DFT results

Q: What does PBE+D3(BJ) give for an ultrathin sheet of monoclinic WMoS2Se2 (Cm, #8) (1-layer-thick film)?
A: The electron effective mass is 0.48 m_e.

Q: What does GGA-PBEsol give for orthorhombic MgZnSc2Al2O8 (Imm2, #44)?
A: The electron effective mass is 0.41 m_e.

Task: estimate the GGA-PBE result for Al4PAs2Sb (P3m1).
Answer: electron effective mass 0.17 m_e

Q: What does GGA-PBE give for K4Se3S3 (P1)?
A: The electron effective mass is 0.49 m_e.

Q: What does r²SCAN give for tetragonal Y2VPO8 (I-4m2, #119)?
A: The electron effective mass is 1.87 m_e.

Task: estimate the GGA-PBEsol result for K4HfZrF12 (C2) (remark: doubtful).
Answer: electron effective mass 6.23 m_e

Task: estimate the SCAN result for tetragonal HfGeZrTiO8 (I-4, #82).
Answer: electron effective mass 2.49 m_e

Q: What does GGA-PBEsol give for tetragonal Cd3F2Br4 (I4/mmm, #139)?
A: The electron effective mass is 0.26 m_e.

Task: estimate the r²SCAN result for a sheet of ZrSn2SeS5.
Answer: electron effective mass 0.69 m_e

Task: estimate the mBJ result for orthorhombic magnesium zinc sulfide (Mg3ZnS4) (Cmmm, #65).
Answer: electron effective mass 0.34 m_e

Q: What does r²SCAN give for tetragonal Li4Ti2SiGeO10 (P-4m2, #115)?
A: The electron effective mass is 2.46 m_e.

Q: What does r²SCAN give for monoclinic In6Se5S (Cm, #8)?
A: The electron effective mass is 0.13 m_e.

Q: What does GLLB-SC give for BAs (P3m1)?
A: The electron effective mass is 0.35 m_e.

Task: estimate the r²SCAN result for tetragonal Al2PAs (P-4m2, #115).
Answer: electron effective mass 0.30 m_e

Q: What does PBE+D3(BJ) give for InGaSeTe (Cm)?
A: The electron effective mass is 0.10 m_e.

Q: What does GGA-PBE give for rhombohedral barium lead sulfide (BaPbS2) (R-3m, #166)?
A: The electron effective mass is 0.28 m_e.

Q: What does GGA-PBE give for tetragonal Ba3SrF4I4 (I4mm, #107)?
A: The electron effective mass is 0.57 m_e.

Task: estimate the GGA-PBE result for rhombohedral yttrium nickel bismuth antimonide (Y2Ni2BiSb) (R3m, #160) (remark: doubtful: the gap is so narrow that the bands may be inverted).
Answer: electron effective mass 0.76 m_e

Task: estimate the r²SCAN result for rhombohedral magnesium zinc tin oxide (MgZnSn2O6) (R3, #146).
Answer: electron effective mass 0.27 m_e

Task: estimate the GGA-PBEsol result for rhombohedral Cu3VSe3S (R3m, #160).
Answer: electron effective mass 1.51 m_e

Task: estimate the GGA-PBE result for orthorhombic GaAl2AsSb2 (Imm2, #44) (remark: doubtful).
Answer: electron effective mass 0.06 m_e

Task: estimate the PBE+D3(BJ) result for a sheet of BiSbTe3 (R3m) (3 layers).
Answer: electron effective mass 0.09 m_e

Q: What does PBE+D3(BJ) give for an ultrathin sheet of monoclinic Sn5S7Se3 (Cm, #8) (1-layer-thick film) (remark: doubtful)?
A: The electron effective mass is 0.36 m_e.

Q: What does r²SCAN+D3(BJ) give for an ultrathin sheet of monoclinic arsenic telluride (As2Te3) (C2/m, #12) (3L)?
A: The electron effective mass is 0.09 m_e.